Computed values

Sc3Ni2Si7 (Cmmm) / GGA-PBEsol / formation energy -0.69 eV per atom